DFT results

Crystal, Symmetry, Functional, Result
B4Co4La, P42/n, r²SCAN, direction-averaged CLTE at 300 K (full QHA with r2SCAN) 7.5 ppm/K; r²SCAN fraction of the positive part of CTE(300 K) compensated by modes with γ_i < 0 0.0 %
LaNiAl4, Cmcm, r²SCAN, "phonon-limited resistivity at 300 K along the most conductive direction (r2SCAN) 15.79 uOhm cm; resistivity anisotropy ρ_max/ρ_min (r2SCAN) 2.62; phonon-limited electrical resistivity at 77 K from the Ziman formula 3.42 uOhm cm; temperature coefficient of resistivity (TCR) due to electron-phonon scattering at 300 K, calculated with r2SCAN 0.373 % per K; Drude momentum relaxation time at T = 300 K calculated with r²SCAN 12.1 fs; ħω_p (r²SCAN) 4.06 eV"
GeNa2O5Ti, P4/nmm, r²SCAN, formation energy -2.44 eV per atom
KNa3(SO4)2, P-3m1, r2SCAN+rVV10, ρ 2.80 g/cc; signed distance to the hull of all other phases (positive above) 18 meV per atom; cohesive energy 4.39 eV per atom
F2NaO2Ta, Pnc2, r²SCAN, mean atomic volume 13.1 Å^3/atom
KPdTlP2, P21/m, r2SCAN+rVV10, total magnetic moment per atom 0.00 μB per atom
KNb2ReSe6, P-6, "r2SCAN+rVV10 with independent particles and r2SCAN+rVV10's gap, where absorption reaches 1 per μm", absorption onset (α = 1 μm⁻¹) 1.16 eV
Na2O2, P-62m, r²SCAN, clamped-ion dielectric permittivity ε(∞) 2.36; lowest zone-center optical phonon frequency 163 cm-1; maximum zone-center phonon frequency with LO-TO splitting 861 cm-1; mean infrared-active phonon frequency 254 cm-1